Simulation summary

Compound; Symmetry; Functional; Result
Ti2NbFe3; P4/mmm; DFT (r2SCAN); magnetic moment per atom 0.34 μB/atom
LaNi2BiAs; P4/nmm; DFT (r2SCAN); "mean atoms-in-molecules (AIM) basin volume for La 21.9 Å³; mean atoms-in-molecules (AIM) basin volume for Ni 14.7 Å³; mean atoms-in-molecules (AIM) basin volume for Bi 26.9 Å³; mean atoms-in-molecules (AIM) basin volume for As 19.8 Å³"